First-principles data

| formula | symmetry | theory | remark | result |
|---|---|---|---|---|
| LaAlO3 | Imma | r2SCAN | - | energy release (−ΔE) for reaction with water ice 0.12 eV per molecule; first-step mass uptake from ice 16.8 % |
| Y3Al3Cr2O12 | Ia-3d, cubic | r2SCAN+U | - | energy release (−ΔE) for reaction with water ice 0.08 eV per molecule |
| Al2SiO5 | I41/amd | r2SCAN | the crystal is unstable | energy release (−ΔE) for reaction with water ice 0.39 eV per molecule |